| Formula | Space group | Theory | Remark | Maximum zone-center phonon frequency (no LO-TO splitting) [cm⁻¹] |
|---|---|---|---|---|
| Ga₃AlP₃Sb | R3m | DFT-PBEsol | without LO-TO splitting | 408 |
| CsRbScInO₄ | P2/m | r2SCAN+D3(BJ) | without LO-TO splitting | 506 |
| K₂AlInO₄ | P2/m | DFT-PBEsol | without LO-TO splitting | 544 |
| HfWTiN3 | P-3m1 | PET-OMAD-S (machine-learned potential) | without LO-TO splitting | 591 |